Nb₂AlC MAX phase, neutral Nb interstitial, supercell of 32 atoms by GGA-PBE → average DOS within approximately ±0.4 eV of the Fermi level 0.394 states/eV per atom